Simulation summary

Within PET-MAD-S 1.6 (machine-learned potential), orthorhombic Ca3Cu2O5 [Immm] (+0.5% biaxial strain parallel to (010)) is found to have a ΔE vs. the undeformed cell of 0.451 meV/atom and a direction-averaged in-plane stress σ_ip (positive for tension) of 1.149 GPa.
Within r²SCAN, AlPO4 [P6422] (+1% biaxial strain in the (0001) plane) is found to have a ΔE vs. the undeformed cell of 0.918 meV/atom and a direction-averaged in-plane stress σ_ip (positive for tension) of 1.201 GPa.
Within BEEF-vdW, orthorhombic ordered PbSnS1.5Te0.5 [Pmm2] (-1.2% [100] uniaxial strain) is found to have a ΔE vs. the undeformed cell of 0.691 meV/atom and a σ (uniaxial, tension positive) of -0.622 GPa.
tetragonal Zr2Pt2GaBi [I-42d] (+2% biaxial strain parallel to (110)) was studied in PET-OMAD-S (machine-learned potential), where its ΔE vs. the undeformed cell equals 11.46 meV/atom and its direction-averaged in-plane stress σ_ip (positive for tension) equals 4.195 GPa.